Calculated properties

When SSbSeTl in P2$_{1}$/m, #11 is calculated with vdW-DF3-opt2, the cell volume per atom is 27.6 Å^3/atom.